Calculated properties

- Na₂CdSTe (P3m1): BEEF-vdW lowest q = 0 optical phonon frequency ν_opt (minus sign if imaginary) 65.30 cm-1
- Rh₃Ni₃Ru₂Al₈ (P4mm): GGA-PBEsol lowest q = 0 optical phonon frequency ν_opt (minus sign if imaginary) 104.6 cm-1
- MoSiC₂ (P4̄m2), at a pressure of 5 GPa: r2SCAN meta-GGA lowest q = 0 optical phonon frequency ν_opt (minus sign if imaginary) 208.8 cm-1
- Mo4CrSi3 (I4/mcm): MACE-MPA-0 (machine-learned potential) lowest q = 0 optical phonon frequency ν_opt (minus sign if imaginary) 108.9 cm-1
- Sc₂GeTe₄ (Fd3̄m): GGA-PBEsol lowest q = 0 optical phonon frequency ν_opt (minus sign if imaginary) 38.45 cm-1
- InAl₂As₂Sb (Cm): GGA-PBEsol lowest q = 0 optical phonon frequency ν_opt (minus sign if imaginary) 57.65 cm-1
- bunsenite (nickel monoxide), (001) plane strained biaxially by -0.8%: rigid-ion Morse (force field) (remark: not the ground state) lowest q = 0 optical phonon frequency ν_opt (minus sign if imaginary) 332.9 cm-1
- Mg₅NiIn (P4/mmm): GGA-PBEsol lowest q = 0 optical phonon frequency ν_opt (minus sign if imaginary) 105.8 cm-1